Relaxed structures from a DFT study of interstitial O at the perfect basal screw dislocation in AlN (P63mc)

They can include metastable forms and reference structures, such as a clean host or a free molecule. Learned potentials proposed many of the starting structures, and made any amorphous part.

The defect in the perfect supercell (Al288N288O, charge -1), relaxed in r2SCAN:
577
Lattice="16.144 -14.9349 0 16.144 14.9349 0 0 0 12.4276" pbc="T T T"
N 14.355 -10.549 0
N 19.784 -10.469 0.014
N 17.937 -8.073 -0.001
N 23.319 -8.066 0.002
Al 8.97 -7.485 -0.001
Al 19.73 -7.483 0.003
N 8.969 -5.585 0
N 14.346 -5.57 -0.001
N 19.732 -5.578 0.001
N 25.115 -5.582 0
Al 7.175 -5 -0.001
Al 12.553 -4.988 0
Al 17.938 -4.992 0
Al 23.323 -4.986 0
N 7.172 -3.098 0
N 12.553 -3.09 0
N 17.938 -3.091 0
N 23.322 -3.088 -0.001
Al 3.632 -2.572 0.002
Al 8.966 -2.506 0
Al 14.348 -2.505 0
Al 19.732 -2.503 0
N 3.612 -0.679 0.009
N 8.964 -0.606 0.002
N 14.348 -0.605 0
N 19.732 -0.603 -0.001
Al 7.17 -0.017 0.003
Al 12.554 -0.017 0.001
Al 17.938 -0.017 0
Al 23.322 -0.016 -0.001
N 7.175 1.886 0.004
N 12.555 1.882 0.001
N 17.938 1.882 -0.001
Al 8.969 2.474 0.002
Al 14.349 2.469 0
Al 19.732 2.47 -0.001
Al 3.711 2.588 0.031
N 8.968 4.373 0.002
N 14.348 4.37 0
N 19.732 4.369 -0.001
Al 7.176 4.968 0.004
Al 12.553 4.955 0.001
Al 17.938 4.956 -0.001
Al 23.322 4.957 -0.001
N 12.551 6.853 0
N 17.938 6.857 -0.001
N 23.322 6.856 -0.001
Al 14.344 7.433 0.001
Al 19.732 7.443 -0.001
Al 8.97 7.453 0.001
N 14.341 9.326 0.003
N 19.732 9.348 -0.001
Al 12.553 9.934 -0.001
Al 17.937 9.929 -0.001
N 18.021 -12.517 0.143
N 27.81 -0.606 1.548
Al 31.411 -0.018 1.542
Al 27.808 2.475 1.548
N 15.267 -13.044 1.552
N 11.661 -10.56 1.551
N 17.025 -10.467 1.604
Al 15.231 -9.932 1.558
Al 20.648 -9.926 1.577
N 9.866 -8.073 1.553
N 15.236 -8.042 1.554
N 20.637 -8.037 1.569
Al 11.658 -7.48 1.553
Al 17.043 -7.482 1.552
Al 22.431 -7.467 1.558
N 6.284 -5.594 1.554
N 11.658 -5.58 1.554
N 17.041 -5.578 1.554
N 22.428 -5.571 1.554
Al 9.864 -4.994 1.554
Al 15.247 -4.991 1.554
Al 20.631 -4.989 1.553
Al 26.011 -4.993 1.553
N 4.495 -3.124 1.568
N 9.863 -3.095 1.554
N 15.246 -3.09 1.554
N 20.63 -3.089 1.553
N 26.011 -3.093 1.552
Al 6.282 -2.51 1.558
Al 11.656 -2.503 1.554
Al 17.04 -2.503 1.553
Al 22.424 -2.502 1.553
Al 27.805 -2.506 1.55
N 0.892 -0.681 1.578
N 6.276 -0.61 1.558
N 11.656 -0.604 1.554
N 17.04 -0.604 1.553
N 22.424 -0.603 1.552
Al 4.479 -0.022 1.552
Al 9.862 -0.017 1.555
Al 15.246 -0.017 1.553
Al 20.63 -0.017 1.553
Al 26.015 -0.016 1.55
N 4.511 1.883 1.57
N 9.864 1.883 1.556
N 15.246 1.882 1.553
N 20.63 1.883 1.552
N 26.014 1.884 1.551
Al 6.299 2.478 1.57
Al 11.658 2.47 1.555
Al 17.04 2.469 1.553
Al 22.424 2.471 1.552
N 6.287 4.38 1.564
N 11.658 4.369 1.555
N 17.04 4.368 1.552
N 22.423 4.37 1.552
Al 9.865 4.962 1.556
Al 15.246 4.955 1.554
Al 20.63 4.957 1.552
Al 26.011 4.962 1.552
N 9.864 6.862 1.555
N 15.247 6.854 1.554
N 20.63 6.857 1.552
Al 11.658 7.447 1.554
Al 17.04 7.442 1.552
Al 22.426 7.442 1.553
N 11.658 9.347 1.554
N 17.04 9.347 1.552
Al 15.235 9.916 1.552
Al 20.635 9.917 1.562
N 15.23 11.811 1.552
Al 17.019 12.362 1.591
Al 17.005 -12.345 1.673
N 17.937 -13.052 3.134
Al 14.346 -12.458 3.106
N 14.346 -10.556 3.107
N 19.733 -10.549 3.111
Al 12.553 -9.968 3.107
Al 17.947 -9.924 3.133
N 12.554 -8.068 3.107
N 23.322 -8.067 3.111
N 17.946 -8.036 3.12
Al 8.969 -7.485 3.106
Al 14.346 -7.468 3.11
Al 19.738 -7.457 3.118
N 8.97 -5.585 3.107
N 14.347 -5.572 3.11
N 19.735 -5.563 3.112
N 25.114 -5.581 3.107
Al 7.176 -4.999 3.108
Al 12.553 -4.989 3.107
Al 17.936 -4.988 3.107
Al 23.322 -4.988 3.109
N 7.177 -3.099 3.11
N 12.553 -3.09 3.107
N 17.937 -3.088 3.107
N 23.321 -3.089 3.107
N 28.699 -3.098 3.105
Al 3.589 -2.516 3.111
Al 8.969 -2.506 3.109
Al 14.348 -2.503 3.107
Al 19.732 -2.503 3.106
Al 25.116 -2.503 3.105
N 3.586 -0.612 3.107
N 8.967 -0.607 3.109
N 14.348 -0.604 3.107
N 19.732 -0.604 3.106
N 25.116 -0.604 3.103
N 30.5 -0.605 3.096
Al 1.793 -0.022 3.1
Al 7.174 -0.018 3.111
Al 12.554 -0.017 3.108
Al 17.938 -0.017 3.106
Al 23.322 -0.016 3.105
Al 28.706 -0.017 3.101
N 7.184 1.882 3.119
N 12.555 1.882 3.108
N 17.938 1.882 3.106
N 23.322 1.884 3.105
N 28.702 1.884 3.103
Al 3.589 2.481 3.112
Al 8.974 2.473 3.113
Al 14.349 2.469 3.107
Al 19.732 2.47 3.106
Al 25.116 2.472 3.104
N 8.972 4.373 3.111
N 14.348 4.368 3.107
N 19.732 4.37 3.106
N 25.114 4.372 3.105
Al 7.182 4.969 3.115
Al 12.555 4.957 3.108
Al 17.937 4.955 3.106
Al 23.321 4.958 3.106
N 12.554 6.856 3.107
N 17.937 6.855 3.105
N 23.32 6.857 3.107
Al 14.348 7.441 3.109
Al 19.733 7.437 3.109
Al 8.972 7.454 3.109
N 14.346 9.338 3.109
N 19.734 9.334 3.111
Al 12.555 9.937 3.107
Al 17.941 9.916 3.115
N 17.945 11.809 3.121
Al 14.346 12.427 3.104
N 15.247 -13.048 4.657
Al 17.041 -12.456 4.681
N 11.658 -10.561 4.658
N 17.042 -10.552 4.668
Al 15.247 -9.964 4.66
Al 20.631 -9.966 4.668
N 9.865 -8.073 4.66
N 15.247 -8.063 4.659
N 20.632 -8.065 4.666
Al 11.658 -7.48 4.66
Al 17.039 -7.464 4.667
Al 22.425 -7.477 4.664
N 6.279 -5.589 4.661
N 11.658 -5.581 4.66
N 17.038 -5.568 4.664
N 22.424 -5.577 4.661
Al 9.865 -4.994 4.661
Al 15.244 -4.984 4.662
Al 20.631 -4.983 4.664
Al 26.011 -4.993 4.66
N 4.485 -3.101 4.663
N 9.865 -3.095 4.662
N 15.245 -3.087 4.661
N 20.631 -3.086 4.662
N 26.011 -3.094 4.659
Al 6.277 -2.508 4.662
Al 11.657 -2.504 4.661
Al 17.04 -2.502 4.66
Al 22.425 -2.501 4.66
Al 27.804 -2.505 4.658
N 0.899 -0.611 4.656
N 6.276 -0.607 4.663
N 11.657 -0.605 4.662
N 17.04 -0.603 4.66
N 22.424 -0.602 4.659
N 27.806 -0.606 4.655
Al 4.482 -0.016 4.663
Al 9.863 -0.017 4.663
Al 15.246 -0.017 4.66
Al 20.63 -0.016 4.659
Al 26.013 -0.016 4.657
Al 31.393 -0.017 4.655
N 4.484 1.886 4.666
N 9.866 1.882 4.665
N 15.246 1.881 4.66
N 20.63 1.883 4.659
N 26.011 1.884 4.657
Al 6.278 2.475 4.667
Al 11.659 2.471 4.663
Al 17.04 2.468 4.659
Al 22.424 2.47 4.658
Al 27.803 2.474 4.656
N 6.28 4.376 4.665
N 11.659 4.37 4.662
N 17.04 4.367 4.659
N 22.424 4.369 4.659
Al 9.867 4.962 4.664
Al 15.246 4.954 4.66
Al 20.63 4.955 4.66
Al 26.009 4.962 4.659
N 9.866 6.862 4.662
N 15.245 6.852 4.66
N 20.63 6.853 4.66
Al 11.659 7.449 4.661
Al 17.039 7.438 4.661
Al 22.423 7.446 4.66
N 11.659 9.348 4.66
N 17.037 9.335 4.661
Al 15.246 9.932 4.659
Al 20.629 9.933 4.662
N 15.247 11.834 4.656
Al 17.041 12.423 4.662
N 17.939 -13.051 6.217
Al 14.347 -12.458 6.21
N 14.348 -10.557 6.21
N 19.732 -10.557 6.219
Al 12.555 -9.97 6.211
Al 17.938 -9.961 6.217
N 12.555 -8.069 6.212
N 17.939 -8.06 6.215
N 23.32 -8.07 6.216
Al 8.968 -7.484 6.213
Al 14.348 -7.477 6.213
Al 19.733 -7.474 6.217
N 8.968 -5.584 6.214
N 14.348 -5.577 6.214
N 19.732 -5.574 6.215
N 25.113 -5.583 6.213
Al 7.175 -4.997 6.214
Al 12.554 -4.991 6.214
Al 17.938 -4.984 6.215
Al 23.321 -4.99 6.215
N 7.174 -3.097 6.215
N 12.555 -3.092 6.214
N 17.939 -3.086 6.214
N 23.32 -3.091 6.213
N 28.7 -3.098 6.211
Al 3.586 -2.51 6.214
Al 8.966 -2.506 6.215
Al 14.348 -2.501 6.214
Al 19.733 -2.499 6.214
Al 25.114 -2.504 6.212
N 3.587 -0.608 6.217
N 8.964 -0.606 6.216
N 14.348 -0.603 6.215
N 19.732 -0.601 6.214
N 25.114 -0.604 6.21
N 30.494 -0.609 6.206
Al 1.792 -0.017 6.211
Al 7.17 -0.017 6.218
Al 12.553 -0.017 6.215
Al 17.938 -0.017 6.214
Al 23.321 -0.015 6.212
Al 28.702 -0.016 6.209
N 7.172 1.884 6.22
N 12.555 1.881 6.216
N 17.938 1.882 6.213
N 23.32 1.883 6.212
N 28.699 1.884 6.209
Al 3.587 2.475 6.221
Al 8.967 2.472 6.217
Al 14.349 2.468 6.214
Al 19.733 2.468 6.213
Al 25.113 2.473 6.21
N 8.968 4.372 6.216
N 14.348 4.366 6.213
N 19.733 4.366 6.212
N 25.113 4.372 6.211
Al 7.175 4.965 6.218
Al 12.556 4.957 6.215
Al 17.939 4.952 6.212
Al 23.32 4.959 6.212
N 17.94 6.849 6.21
N 12.555 6.857 6.213
N 23.32 6.859 6.213
Al 14.348 7.444 6.212
Al 19.732 7.441 6.213
Al 8.969 7.452 6.215
N 14.348 9.343 6.21
N 19.731 9.341 6.213
Al 12.556 9.937 6.212
Al 17.936 9.929 6.211
N 17.938 11.829 6.208
Al 14.351 12.426 6.211
N 15.243 -13.049 7.759
Al 17.037 -12.453 7.761
N 11.656 -10.56 7.762
N 17.038 -10.551 7.76
Al 15.244 -9.964 7.763
Al 20.628 -9.966 7.772
N 9.864 -8.072 7.765
N 15.246 -8.063 7.766
N 20.63 -8.066 7.768
Al 11.657 -7.48 7.765
Al 17.039 -7.47 7.766
Al 22.424 -7.478 7.769
N 6.279 -5.589 7.766
N 11.657 -5.581 7.766
N 17.039 -5.571 7.766
N 22.423 -5.578 7.768
Al 9.864 -4.994 7.767
Al 15.245 -4.987 7.766
Al 20.631 -4.985 7.767
Al 26.01 -4.994 7.766
N 4.485 -3.102 7.766
N 9.864 -3.094 7.768
N 15.246 -3.088 7.767
N 20.63 -3.087 7.767
N 26.009 -3.095 7.764
Al 6.276 -2.507 7.768
Al 11.657 -2.504 7.768
Al 17.04 -2.502 7.768
Al 22.424 -2.501 7.767
Al 27.802 -2.506 7.763
N 0.895 -0.614 7.754
N 6.272 -0.607 7.771
N 11.656 -0.605 7.768
N 17.04 -0.603 7.768
N 22.424 -0.603 7.766
N 27.801 -0.606 7.761
Al 4.476 -0.017 7.776
Al 9.861 -0.017 7.769
Al 15.246 -0.017 7.768
Al 20.63 -0.016 7.767
Al 26.01 -0.016 7.764
Al 31.39 -0.019 7.762
N 4.481 1.885 7.779
N 9.863 1.882 7.77
N 15.246 1.882 7.768
N 20.63 1.883 7.767
N 26.008 1.884 7.763
Al 6.274 2.474 7.772
Al 11.657 2.47 7.768
Al 17.041 2.468 7.767
Al 22.424 2.47 7.766
Al 27.8 2.475 7.761
N 6.277 4.375 7.771
N 11.658 4.369 7.767
N 17.041 4.367 7.766
N 22.424 4.369 7.766
Al 9.865 4.961 7.769
Al 15.245 4.951 7.765
Al 20.63 4.953 7.765
Al 26.008 4.963 7.764
N 15.244 6.848 7.763
N 9.865 6.86 7.768
N 20.631 6.851 7.763
Al 11.658 7.447 7.766
Al 17.037 7.432 7.761
Al 22.423 7.446 7.766
N 11.657 9.346 7.764
N 17.035 9.326 7.756
Al 15.245 9.928 7.764
Al 20.63 9.932 7.764
N 15.246 11.829 7.764
Al 17.041 12.42 7.758
N 17.929 -13.042 9.3
Al 14.339 -12.453 9.309
N 14.34 -10.551 9.311
N 19.73 -10.549 9.328
Al 12.55 -9.967 9.315
Al 17.935 -9.946 9.307
N 12.552 -8.067 9.318
N 23.321 -8.068 9.322
N 17.942 -8.05 9.313
Al 8.969 -7.485 9.319
Al 14.345 -7.473 9.317
Al 19.733 -7.465 9.317
N 8.969 -5.585 9.32
N 14.347 -5.574 9.318
N 19.733 -5.569 9.319
N 25.114 -5.582 9.32
Al 7.176 -4.998 9.32
Al 12.553 -4.99 9.32
Al 17.936 -4.989 9.322
Al 23.322 -4.989 9.32
N 7.175 -3.098 9.32
N 12.554 -3.091 9.321
N 17.938 -3.089 9.321
N 23.321 -3.09 9.319
N 28.693 -3.102 9.314
Al 3.582 -2.519 9.318
Al 8.967 -2.506 9.321
Al 14.348 -2.503 9.321
Al 19.732 -2.503 9.321
Al 25.115 -2.504 9.319
N 3.576 -0.613 9.331
N 8.963 -0.606 9.323
N 14.348 -0.604 9.321
N 19.732 -0.604 9.321
N 25.116 -0.604 9.319
N 30.483 -0.612 9.31
Al 1.774 -0.027 9.326
Al 7.168 -0.018 9.324
Al 12.553 -0.017 9.322
Al 17.938 -0.017 9.321
Al 23.322 -0.016 9.32
Al 28.699 -0.015 9.315
N 7.172 1.883 9.324
N 12.554 1.882 9.322
N 17.938 1.882 9.321
N 23.321 1.883 9.32
N 28.692 1.885 9.312
Al 3.574 2.481 9.329
Al 8.967 2.472 9.323
Al 14.348 2.469 9.321
Al 19.733 2.47 9.32
Al 25.116 2.472 9.319
N 8.969 4.372 9.322
N 14.348 4.368 9.321
N 19.732 4.37 9.32
N 25.114 4.372 9.319
Al 7.178 4.966 9.322
Al 12.553 4.955 9.321
Al 17.937 4.954 9.32
Al 23.321 4.958 9.319
N 12.551 6.853 9.32
N 17.937 6.854 9.319
N 23.32 6.857 9.319
Al 14.345 7.434 9.314
Al 19.736 7.432 9.317
Al 8.97 7.453 9.321
N 14.342 9.328 9.309
N 19.739 9.325 9.315
Al 12.553 9.934 9.316
Al 17.945 9.896 9.3
N 17.951 11.777 9.283
Al 14.341 12.421 9.314
Al 17.019 -12.413 10.839
N 17.016 -10.505 10.835
Al 17.002 12.298 10.807
N 16.98 14.137 10.768
N 15.229 -13.041 10.851
N 11.661 -10.56 10.873
Al 15.233 -9.947 10.863
Al 20.642 -9.933 10.866
N 9.865 -8.073 10.873
N 15.237 -8.05 10.872
N 20.635 -8.043 10.867
Al 11.657 -7.48 10.873
Al 17.041 -7.483 10.876
Al 22.428 -7.469 10.874
N 6.283 -5.595 10.874
N 11.658 -5.58 10.874
N 17.04 -5.578 10.875
N 22.427 -5.572 10.875
Al 9.864 -4.994 10.874
Al 15.247 -4.99 10.873
Al 20.63 -4.99 10.876
Al 26.011 -4.994 10.873
N 4.492 -3.123 10.861
N 9.863 -3.094 10.875
N 15.246 -3.09 10.874
N 20.63 -3.09 10.875
N 26.01 -3.094 10.873
Al 6.278 -2.508 10.871
Al 11.656 -2.504 10.874
Al 17.04 -2.503 10.875
Al 22.424 -2.503 10.873
Al 27.805 -2.507 10.871
N 6.268 -0.605 10.877
N 11.656 -0.604 10.875
N 17.04 -0.604 10.874
N 22.424 -0.603 10.873
N 27.807 -0.606 10.872
Al 4.466 -0.018 10.887
Al 9.861 -0.017 10.876
Al 15.246 -0.017 10.875
Al 20.63 -0.017 10.874
Al 26.014 -0.016 10.873
Al 31.405 -0.027 10.857
N 4.476 1.89 10.893
N 9.863 1.883 10.876
N 15.246 1.882 10.874
N 20.63 1.883 10.874
N 26.013 1.884 10.873
Al 6.281 2.476 10.874
Al 11.657 2.469 10.875
Al 17.04 2.469 10.874
Al 22.424 2.47 10.873
Al 27.808 2.474 10.872
N 6.282 4.378 10.875
N 11.657 4.368 10.875
N 17.04 4.369 10.874
N 22.424 4.37 10.873
Al 9.864 4.961 10.876
Al 15.246 4.955 10.873
Al 20.63 4.955 10.874
Al 26.011 4.962 10.873
N 9.864 6.861 10.875
N 15.246 6.855 10.872
N 20.63 6.855 10.875
Al 11.658 7.446 10.874
Al 17.04 7.441 10.873
Al 22.426 7.442 10.873
N 11.659 9.346 10.872
N 17.039 9.347 10.871
Al 15.225 9.897 10.869
Al 20.634 9.916 10.864
N 15.207 11.778 10.865
O 1.484 1.169 11.904
Al 14.362 -12.453 12.417
Al 12.557 -9.968 12.425
Al 17.933 -9.995 12.421
N 12.553 -8.067 12.426
Al 14.343 -7.466 12.425
N 28.698 -3.1 12.426
Al 25.116 -2.503 12.426
N 25.116 -0.604 12.426
N 30.508 -0.613 12.42
Al 1.763 -0.478 12.375
Al 28.712 -0.016 12.422
N 23.322 1.884 12.426
N 28.71 1.885 12.426
Al 25.116 2.472 12.426
N 25.115 4.371 12.426
N 17.935 11.856 12.422
Al 14.35 12.416 12.42
